First-principles data

Within SCAN, hexagonal Zr₆IrBiSb in P6̄ (remark: doubtful: it includes the strain energy of another functional's geometry) is found to have a formation energy referenced to the P6̄2m phases of Zr₆IrSb₂ and Zr₆IrBi₂ of -1.074 meV/atom.